Calculations on Cu1 Pd1 Sr2 (space group #8) with PET-MAD-S 1.6 (machine-learned potential) yield a mean atomic volume of 32.3 A^3/atom. Calculations on CaZr5N6 (space group C2/m) with r²SCAN yield a mean atomic volume of 12.3 A^3/atom. With r²SCAN, we obtain for Ag1 Ir1 Mo1 W1 (space group #51) a mean atomic volume of 15.3 A^3/atom. Calculations on CrCo8 (space group I4/mmm) with r²SCAN yield a mean atomic volume of 10.9 A^3/atom. Calculations on Hg2 Se4 Te1 Zn3 (space group #8) with GGA-PBEsol yield a mean atomic volume of 26.1 A^3/atom. With GGA-PBEsol, we obtain for Ir2 Mn1 Ru3 (space group #10) a mean atomic volume of 13.2 A^3/atom. Calculations on Co1 Ir3 (space group #221) with GGA-PBEsol yield a mean atomic volume of 13.1 A^3/atom. Calculations on Br1 Cl5 Rb2 Zr1 (space group #107) with GGA-PBEsol yield a mean atomic volume of 29.5 A^3/atom.